Computed values

orthorhombic O3 V1 Y1 [Pnma, No. 62], Se replacing O (Se_{O}) (5-fold site), substitution level 1/24 | r2SCAN | unit-cell edge length a: 5.717 angstrom | lattice constant b: 7.648 angstrom | lattice parameter c: 5.338 angstrom | mean dopant-site bond length (CN = 2): 2.334 angstrom | change in cell volume per atom: 3.946 %
monoclinic Cd1 Ga2 La2 Zn2 [C2/m, No. 12] | PBEsol | average volume per atom: 21.6 Å³/atom
tetragonal Fe2 Ni3 Pt3 [I4122, No. 98], neutral Fe antisite on the Pt site (FePt) (next to 4 Fe, 4 Ni and 4 Pt), 32-atom host supercell, chemical potentials taken from the elemental phases | PET-OMat-S (machine-learned potential) | energy of formation: 0.23 eV
monoclinic As2 Ba1 O8 V1 [C2/m, No. 12], (100) slab, 8.2 Å thick layer | HSE06 | maximum atom-resolved spin moment: 0.242 Bohr magnetons
tetragonal As1 Cu1 O1 Th1 [P4/nmm, No. 129] | HSE06 (remark: doubtful: it includes the strain energy of another functional's geometry) | formation enthalpy: -2.11 eV per atom
tetragonal Ga1 In9 Mg2 [P4/mmm, No. 123], Sn replacing In (SnIn) (site 1 of 4), doped with 11.1% tin | PBEsol | density of states within about 0.4 eV of the Fermi energy: 0.493 states/eV per atom
hexagonal Al2 Mn1 Si1 [P63/mmc, No. 194], Sn replacing Al (SnAl), substitution level 1/16 | HISS | density of states within about 0.4 eV of the Fermi energy: 0.253 states/eV per atom
Mg2Mo3O8 [P63mc], In substituting for Mg (6-fold site), 1 in 4 | r2SCAN (remark: doubtful: a label or description may not fit the structure that was computed) | unit-cell edge length a: 5.760 angstrom | lattice parameter c: 10.53 angstrom | mean dopant-site bond length (CN = 6): 2.177 angstrom | change in cell volume per atom: 2.138 %
monoclinic CaAl2O4 (monocalcium aluminate) [P21/m, No. 11], Sn replacing Ca (SnCa), substitution level 1/4 | HSE06 | unit-cell edge length a: 5.573 angstrom | lattice constant b: 3.775 angstrom | lattice parameter c: 7.141 angstrom | mean dopant-site bond length (CN = 7): 2.511 angstrom | change in cell volume per atom: 2.091 %
triclinic Rh1 Si3 Y3 [P-1, No. 2] | r2SCAN | density of states within about 0.4 eV of the Fermi energy: 0.548 states/eV per atom
hexagonal Au1 C2 Si1 V4 [P-6m2, No. 187], (11-20) slab, 7.3 Å thick layer | r2SCAN+SOC | density of states within about 0.2 eV of the Fermi energy: 0.773 states/eV per atom
orthorhombic Cu1 Rh1 Se4 Sn1 [Imma, No. 74], Ti replacing Rh (TiRh), substitution level 1/4 | HSE06 (remark: doubtful) | calculated max. energy gap near E_F: 0.490 eV
trigonal Cd1 Mg2 O4 Zn1 [P3m1, No. 156], (11-20) slab, 8.3 Å thick layer | HSE06 | ⟨d_NN⟩: 1.953 angstrom | geometric slab thickness excluding atomic radii: 7.239 angstrom | shortest interatomic distance: 1.860 angstrom
tetragonal Ir4 Ni1 Rh4 [I4/mmm, No. 139], (100) slab, 8.0 Å thick layer | PBEsol | surface energy γ: 3.28 J/m2
monoclinic Mn1 O4 Pd1 [C2/m, No. 12], two-dimensional structure, layer number N = 1 | HISS (remark: not the ground state) | conduction band minimum below the vacuum level: 6.20 eV
tetragonal Al2 Co1 Cu1 Ru2 [P4/mmm, No. 123] | SevenNet-0 (machine-learned potential) | Hill shear modulus: 53.86 GPa | Young's modulus E in the Hill approximation: 149.0 GPa | c11: 235.4 GPa | c12: 185.4 GPa | c13: 203.7 GPa | c33: 277.3 GPa